When a surface Mo atom (bonded to 10 Mo, and to C of the adsorbate; 0.1 Å above the adsorbate-free surface's top heavy atom) beside intact adsorbed 1,3-dimethylimidazol-2-ylidene on bare Mo(110) surface (adsorption density 0.89 nm⁻²) is calculated with r2SCAN+rVV10, the smallest bonded Mo–Mo distance is 2.63 Å, the d_max(Mo–Mo) is 3.23 Å and the Mo(surface)-C(adsorbate) bond distance is 2.12 Å.